ordered Mg0.125Zn0.875Se (F-43m, cubic), P_i defect, alloy with ordered site occupancies by hybrid DFT (HSE06) (remark: the guest may have taken a host atom's site) → nearest-neighbour P–Se distance, charge state +3 2.27 angstrom